DFT results

| formula | symmetry | functional | c44 [GPa] | isotropic Poisson ratio (VRH) |
|---|---|---|---|---|
| ordered In0.25Ga0.75S | P3m1, no. 156 | PET-OMat-S+D3(BJ) (machine-learned potential) | 11.20 | 0.231 |